DFT results

We ran rMS-RPBEl on Hf6CN (space group No. 149) and found that its volume per atom is 18 A^3/atom.

When a neutral Sn vacancy in Ca2La3Sn3 (space group P63/mcm) (32-atom cell) is calculated with r²SCAN+rVV10 (remark: doubtful: the average over energy may be far from the value at the Fermi level itself, and can even change the other way), the density of states within about 0.4 eV of the Fermi energy is 0.555 states/eV per atom.